First-principles data

According to RPBE//rev-vdW-DF2, the bond scission of adsorbed CH₃CH(CH₃)NC(CH₂)NCH(CH₃)CH₃ that gives CH₃CH(CH₃)NCCH₂* and CH₃CH(CH₃)N* on the Si-terminated (111) surface of NiSi₂ (remark: not checked against measurements) has a reaction energy E_rxn, non-interacting separate adsorbates of 0.39 eV.
At the LAK on r2SCAN geometries level, a Zn atom (bonded to 4 O; 3.64 Å from the defect) at interstitial H (charge -1; as H on metal; nearest metals Zn at 1.6 Å, Zn at 1.7 Å, Zn at 2.2 Å, Zn at 2.8 Å and Zn at 3.2 Å) in amorphous Ga-Zn-O with Ga:Zn = 1:5 (remark: such values missed their lab check; a learned potential made the glass; usually not the lowest form at this charge; includes a lasting rearrangement of the glass) shows a ⁶⁷Zn NQCC (C_Q) of -13.2 MHz.
At the one-shot HSE06 on r2SCAN+rVV10 orbitals and geometries level, a free-standing (112) film of 6 cation layers cut from anatase (I41/amd) TiO2 (with 1 NH3 taken up on each face per 29 Å² cell) (remark: not checked against measurements) shows a surface energy σ (mean of both faces, relative to the crystal and free NH3 at 0 K) of 0.24 J m-2 and an E_ads per NH₃ on the clean slab (negative if exothermic) of -1.121 eV.
At the harmonic transition-state theory on rev-vdW-DF2 level, the reaction CCCHCHCCO* → CCHCHCC* + CO* on Mo(111) (remark: this method missed its lab check on barriers; the saddle has no imaginary mode on a rigid slab) shows a log10 of the forward rate constant in s⁻¹ at 200 °C of 5.8, a log10 of the forward rate constant in s⁻¹ at 300 °C of 7.2 and a log10 of the forward rate constant in s⁻¹ at 400 °C of 8.1.